Simulation summary

When the (331) Ba2RuH6 surface (Fm-3m) is calculated with r2SCAN+rVV10, the surface energy is 0.70 J/m².
When the (110) ZrZn2Al surface (P4/mmm) is calculated with PBEsol, the surface energy is 1.94 J/m².
When the (311) surface of Ru9Zn6GeSb8 (Fm-3m) is calculated with r2SCAN+rVV10, the surface energy is 1.82 J/m².
We ran r2SCAN on the (010) surface of HgAl16Sn7O32 (Pm) and found that its surface energy is 0.94 J/m².
We ran r2SCAN on the (0001) HgSb2O6 surface (P-31m) (remark: may be polar) and found that its surface energy is 1.30 J/m².
We ran r2SCAN on the (011) ReIrSi2 surface (P21) and found that its surface energy is 1.94 J/m².
We ran r2SCAN on the (102) surface of TiWFe2Os2Al2 (I-42d) (no spin) and found that its surface energy is 3.12 J/m².
We ran r2SCAN+rVV10 on the (10-17) surface of Pd3Cu2Au4Sn (R-3m) and found that its surface energy is 1.47 J/m².
We ran r2SCAN+rVV10 on the (100) Li3Zn4In2AlS10 surface (P1) (remark: may be polar) and found that its surface energy is 0.77 J/m².
We ran r2SCAN on the (331) MgRh2Ga surface (Fm-3m) and found that its surface energy is 2.00 J/m².
When the (100) surface of Y8AlSi2O16(AsO4) (P1) is calculated with r2SCAN, the surface energy is 0.74 J/m².
When the (110) surface of tricalcium phosphate (Ca3(PO4)2) (P-1) is calculated with r2SCAN, the surface energy is 0.69 J/m².
We ran r2SCAN on the (100) surface of Be3Al4O9 (P-1) (remark: may be polar) and found that its surface energy is 1.81 J/m².
We ran r2SCAN on the (001) NaYNiGa3 surface (I-4m2) (spin polarization neglected) and found that its surface energy is 0.25 J/m².
When the (10-11) CsNdSe2 surface (R-3m) is calculated with r2SCAN+rVV10, the surface energy is 0.56 J/m².
We ran r2SCAN+rVV10 on the (213) surface of silver perrhenate (AgReO4) (I41/a) and found that its surface energy is 0.45 J/m².